DFT results

free-standing (101) slab of polar orthorhombic (Pca21) Hf0.5Zr0.5O2 with 8 cation layers, polar axis [001], Hf planes alternating with Zr planes, adsorbed F⁻ (positive face) and F on O sites (negative face), each at a coverage of 2 per 37 Å² by r²SCAN on r²SCAN+rVV10 geometries (remark: not checked against measurements) => ΔE_bulk of the parent phase relative to the m-phase (P21/c) 54.6 meV per cation
pristine C54 TiSi2(001), C atom (bonded to H and 2 O, and to Si of the surface) of intact adsorbed HCOOH, adsorbate coverage of 0.64 per nm² by r²SCAN ΔSCF on r²SCAN+rVV10 geometries (remark: not checked against measurements; the thin slab distorts; the surface is metastable, as it has a lower form) => C 1s core-level shift relative to C bonded to H and 2 O in gas-phase HCOOH, with the work function of the adsorbate-free surface added -4.80 eV, initial-state part of the C 1s shift (relative to C bonded to H and 2 O in gaseous HCOOH, after adding the adsorbate-free surface's work function) -0.81 eV, final-state (screening) part of the C 1s shift (relative to C bonded to H and 2 O in gaseous HCOOH, after adding the adsorbate-free surface's work function) -3.99 eV
amorphous phase of In-Ga-Zn-O with 2:1:1 cation stoichiometry, O atom (bonded to 2 In and 1 Ga at 1.82 to 2.08 Å), undefected host, quenched structure no. 4 by HSE06 on r²SCAN geometries (remark: such values missed their lab check; a learned potential made the glass) => ¹⁷O quadrupolar coupling constant C_Q 3.85 MHz
H-terminated Si(100)-(2×1), one H per dimer atom, etch step H2O2(g) → H2O (near the surface, with no covalent bond to it) + O (on its neighbour Ge and a further Si), with the surface's Ge-Si parted (the first reaction of H2O2 near the Si-Ge back bond of (*Ge)(*Si)(*SiH)SiH; Ge in place of one of the site's Si neighbours), lateral cell area of 1.18 nm² by HSE06-D3(BJ)//r²SCAN+rVV10 (remark: r2SCAN+rVV10 missed its lab check on barriers; another bond may react more easily) => forward activation barrier starting from the adsorbed reactant 1.14 eV, transition state energy with respect to the separated reactants 0.89 eV, barrier height for the reverse reaction 4.92 eV, overall barrier (largest rise from any state to a later one) 1.14 eV
reaction Ti(cyclo[CCHCHCHCH])* → Ti* + cyclo[CCHCHCHCH]* on Si-terminated TiSi(210) (axes b < c < a) by rev-vdW-DF2 (remark: this method puts whole depositions too far uphill) => reaction energy for separately adsorbed reactants and products 1.26 eV
amorphous InGaZnO4 with a low mass density of 5.24 g cm⁻³, Ga atom (bonded to 4 O at 1.82 to 1.87 Å) (the lower in coupling of 2 such), undefected host, quenched structure no. 8 by LAK on r²SCAN geometries (remark: such values missed their lab check; a learned potential made the glass) => nuclear quadrupole coupling constant C_Q of ⁷¹Ga -13.6 MHz
gaseous [Ca(Me-amd)2]2, Me-amd: N,N'-dimethylacetamidinato by PBE0-D3(BJ) => dipole moment μ 0.01 D, orbital energy of the HOMO -5.02 eV, theoretical E_LUMO − E_HOMO 4.60 eV, ZPE 1374.1 kJ/mol, standard molar entropy S°_m(298 K) 949 J/(mol K), harmonic frequency of the strongest IR band 1597 cm-1
the gas-phase dissociative ionization e⁻ + ZrO(OH)2 → Zr(OH)2⁺ + O + 2 e⁻ by CCSD(T)//ωB97X-D3(BJ) (remark: not checked against measurements) => 0 K thermochemical threshold energy 13.75 eV
single Al adatom on a monolayer of Al adopting the in-plane lattice of Cu(111) by r²SCAN+rVV10 (remark: this method missed its lab check on metal adatoms; the added element's arrangement is assumed; one such structure, met by chance) => adsorption energy of the atom from vacuum, after it has incorporated into or reconstructed the surface -4.346 eV
H-covered Ge(001)-2×1, with its top layer of Si, reaction H* + H* → H2(g) (recombinative desorption; both atoms leave one Si atom) with both atoms from the first of two neighbouring top atoms that aren't dimerised (SiH-H and SiH-H), 2.56 nm² slab cell by rev-vdW-DF2//r²SCAN+rVV10 (remark: not checked against measurements) => ΔE_rxn (separated products) 1.47 eV, E_rxn, adsorbed final state, no desorption 1.42 eV, desorption energy E_des (gaseous product) 0.05 eV
surface reaction TiCl(ads) + H(ads) → Ti(ads) + HCl(ads) on TiN(100), N/Ti-terminated by RPBE//rev-vdW-DF2 (remark: the saddle is only one stage's, and another may be higher; freeing the products takes more than this barrier; DFT didn't follow the whole path; a reactant or product has no intact minimum) => E_act vs. separately adsorbed reactants 2.10 eV
an O vacancy in a stack of monoclinic HfO2(010) between Pt(111) electrodes, 2.1 Å from the electrode's outer plane at interface 1, at a site bonded to 2 Hf + 1 Pt, 9.4×10¹³ per cm² by LAK (remark: one site in one model; run without spin; only its sign was checked against measurements) => change in n-type Schottky barrier height, ΔSBH_n (positive with rising EWF) -0.24 eV